DFT results

ScSbSe3 [P21/m] (+1.6% biaxial strain in the (001) plane, other dimensions held) was studied in vdW-DF3-opt2, where its computed energy gap equals 0.69 eV.

Within WC, CuBaSO6 [P312] is found to have a computed energy gap of 0.00 eV.

Bi2Sr5OTe [P4/mmm] was studied in DD-PBE0, where its computed energy gap equals 1.24 eV.

CdCuNaS2 [P3m1] (at 1.5 GPa) was studied in DSH, where its computed energy gap equals 1.99 eV.